At the RPBE on r2SCAN geometries level, Li on Ta's site in amorphous Ta4N (mean over sites) (remark: not checked against measurements; a learned potential made the glass; only 2 sites gave a value; sites were chosen for an easy hop of the host's atom) shows a binding energy of the solute–V_Ta pair at neighbouring sites (positive = bound) of -0.18 eV and a barrier to jump into a neighbouring Ta vacancy of 0.24 eV.